Calculated properties

Within r2SCAN + T-matrix and Boltzmann transport, an erbium dopant on a gallium site (ErGa) in zinc-blende gallium arsenide (neutral defects at 1e20 cm⁻³) (remark: this method missed its lab check) is found to have a mean phonon-defect scattering rate τ⁻¹ at a frequency of 0.5 THz of 0.16 ns⁻¹, a mean phonon-defect scattering rate τ⁻¹ at a frequency of 1 THz of 6.2 ns⁻¹, a mean phonon-defect scattering rate τ⁻¹ at a frequency of 1.5 THz of 190 ns⁻¹, a mean phonon-defect scattering rate τ⁻¹ at a frequency of 2 THz of 96 ns⁻¹, a mean phonon-defect scattering rate τ⁻¹ at a frequency of 3 THz of 52 ns⁻¹ and a mean phonon-defect scattering rate τ⁻¹ at a frequency of 4 THz of 6.5 ns⁻¹.
Within r2SCAN ΔSCF on r2SCAN+rVV10 geometries, an O atom (bonded to C; 4.2 Å above the adsorbate-free surface's top heavy atom; one of 3 alike) of intact adsorbed Mo(CO)6 on clean Si(100)-p(2×2) surface with asymmetric dimers (coverage 0.85 × 10¹⁴ cm⁻²) (remark: not checked against measurements; at best metastable, as a reacted form is lower) is found to have an initial-state part of the O 1s shift (relative to O bonded to C in gaseous hexacarbonylmolybdenum) of 0.18 eV.
gaseous MgEt2 was studied in PBE0-D3(BJ), where its total dipole moment equals 0.41 D, its HOMO eigenvalue equals -5.89 eV, its calculated HOMO-LUMO separation equals 5.23 eV, its E$_{ZPVE}$ equals 333.1 kJ/mol, its S°_298 equals 377 J/(mol K) and its calculated harmonic wavenumber of the strongest IR absorption band equals 3009 cm⁻¹.
aqueous Si-H bond oxidation with AcOOH as the oxidant in the Si(GeH$_{3}$)$_{2}$(OH)-H cluster used to model SiGe (3 additional explicit water molecules, 1 M etchant, stepwise oxidation) was studied in LC-ωPBE-D3(BJ)/SMD//B3LYP-D4 (remark: this method missed its lab check; the change with temperature is unreliable), where its log₁₀(k$_{TST}$/s⁻¹) per bond (80 °C, [etchant] = 1 M) equals -6.0.
the second transition state of the Si-N bond-breaking wet-etch reaction of Si(NH$_{2}$)$_{2}$F-NHSiH$_{3}$ (SiN_x cluster model) with aqueous HF$_{2}$⁻ (4 further explicit waters, etchant at 1 mol/L, associative path; at this point: H transfer) was studied in B3LYP-D4/C-PCM, where its length of the Si–N bond to the leaving group equals 1.734 Å and its absolute value of the imaginary frequency equals 424 cm⁻¹.
Within RPBE, Al at the coincidence interface of Ru(0001) with Ta-terminated WC-type TaN(0001) (one solute atom per 1.01 nm², matched at 16:13 surface cells, rotated by 13.9°, TaN strained by 2.2% and 2.2%) (remark: not checked against measurements; an idealized interface, with no sites tried inside the TaN) is found to have a minimum segregation energy over all sites, relative to a substitutional site in bulk Ru (negative if bound) of -0.30 eV.
An O atom (neighbours Ga at 1.95 Å (which has 5 O), Zn at 2.06 Å (4 O), In at 2.12 Å (5 O), In at 2.29 Å (5 O); 1.58 Å from the defect) at an O vacancy (charge +2; the missing O was bonded to 1 In, 1 Ga and 2 Zn; nearest metals Ga at 2.0 Å, Zn at 2.1 Å, Zn at 2.2 Å, In at 2.4 Å and Ga at 3.5 Å) in InGaZnO$_{4}$ in the amorphous state (broadening of 1 eV, energy axis shifted so the ZnO peak matches experiment) was studied in LAK with a full core hole on r2SCAN geometries (remark: such values missed their lab check; a learned potential made the glass), where its photon energy at which the O K-edge absorption cross section first reaches 0.25 Mb equals 531.86 eV, its centre of gravity of the oxygen K-edge X-ray absorption spectrum over 528–548 eV equals 538.54 eV, its X-ray absorption peak energy E$_{p}$ (O K edge, 1st of 5 peaks) equals 533.3 eV, its energy of the 2nd of 5 maxima in the oxygen K-edge X-ray absorption spectrum equals 535.9 eV, its E$_{peak}$ (O K-edge absorption, peak 3 of 5) equals 538.6 eV and its O K-edge NEXAFS peak position (4th of 5) equals 541.7 eV.
Within scalar-relativistic MP2, an isolated pair of neutral Na and Mn atoms (lowest electronic state found, relative to the separate atoms) (remark: not checked against measurements) is found to have a pair interaction energy at an interatomic distance of 1 Å of 55.76 eV, a pair interaction energy at an interatomic distance of 1.1 Å of 36.85 eV, a pair interaction energy at an interatomic distance of 1.2 Å of 24.62 eV, a pair interaction energy at an interatomic distance of 1.3 Å of 16.75 eV, a pair interaction energy at an interatomic distance of 1.4 Å of 11.58 eV and a pair interaction energy at an interatomic distance of 1.5 Å of 8.649 eV.
the reaction Rh(MeCp)(chd)* + O* → Rh(cyclo[C(CH2)CHCHCHCH])(chd)* + OH* on Rh(211) (chd: 1,3-cyclohexadiene) was studied in harmonic transition-state theory on r2SCAN+rVV10//rev-vdW-DF2 (remark: the same calculation in rev-vdW-DF2 missed its lab check on barriers; the slab's lower magnetic state isn't used), where its log₁₀(k$_{1}$/s⁻¹), forward step, per site with θ = 1 for each adsorbed reactant, T = 200 °C equals 4.3, its log₁₀(k$_{1}$/s⁻¹), forward step, per site with θ = 1 for each adsorbed reactant, T = 300 °C equals 5.7 and its log₁₀(k$_{1}$/s⁻¹), forward step, per site with θ = 1 for each adsorbed reactant, T = 400 °C equals 6.7.
The reaction HfCl2* + 2 F* → Hf vacancy + HfF2Cl2(g) at a top Hf atom (originally bonded to 5 F and 1 O) on amorphous HfO$_{2}$ with 6.7 F/nm² (A = 1.19 nm² per surface cell) was studied in ωB97M-V//r2SCAN+rVV10 (remark: not checked against measurements; a state may be metastable; one patch of a glass that a learned potential made; the surface is metastable, as it has a lower form), where its energy change on desorption of the etch product equals 4.49 eV.
gaseous ZnCl2(PMe3) (name: dichloro(trimethylphosphine)zinc) was studied in binary-encounter-Bethe (BEB) theory on Hartree-Fock orbitals with an ωB97M-V threshold (remark: not checked against measurements), where its total ionization cross section at an incident electron energy of 70 eV equals 20.4 Å², its total ionization cross section at an incident electron energy of 100 eV equals 19.8 Å², its total ionization cross section at an incident electron energy of 200 eV equals 15.8 Å², its total ionization cross section at an incident electron energy of 500 eV equals 9.42 Å² and its total ionization cross section at an incident electron energy of 1000 eV equals 5.79 Å².
Within ωB97M-V/SMD//B3LYP-D4 with 12 explicit outer waters, the aqueous equilibrium [Ru(H2O)6]³⁺ + N2H4 ⇌ [Ru(N2H4)(H2O)5]³⁺ + H2O (ligand, in any protonation state: hydrazine) (remark: this method missed its lab check; the method's mean absolute error on like measurements is 1.8 log units) is found to have a log10 of the association constant at 25 °C of 7.9 and a standard-state reaction Gibbs free energy (25 °C) of -45.2 kJ/mol.